Simulation summary

crystal; case; theory; remark; molecular E_ads, negative for exothermic adsorption [eV]
non-crystalline SiO2 with 4.1 surface OH groups per square nanometer; "bis(ethylcyclopentadienyl)ruthenium adsorbed on a full inhibitor layer of butyltrihydroxysilane (bound by Si(nBu)(OH)3 + H* → SiC4H11O2* + H2O; 2.8 per nm²), 1.45 nm² cell"; rev-vdW-DF2//r²SCAN+rVV10; "not checked against measurements; one patch of a glass that a learned potential made; the slab has a lower form"; -0.77